DFT results

With HSE06 (partly with r2SCAN force constants) + T-matrix and Boltzmann transport, we obtain for an interstitial arsenic atom (As_{i}) in β-SiC (q = +1, 2 unpaired spins, without phonon-carrier scattering) (remark: the same calculation in r2SCAN missed its lab check on dopants that give free carriers; the defect's scattering is probably a little low; leaves out scattering by the defect's spin or reorientation; may not be converged in the phonon mesh; rough, as a distortion around the defect is nearly unstable) a threshold defect concentration (lowering the lattice thermal conductivity at 300 K by 10%) of 9.9e+17 cm⁻³ and a threshold defect concentration (lowering the lattice thermal conductivity at 300 K by 50%) of 2.2e+19 cm⁻³.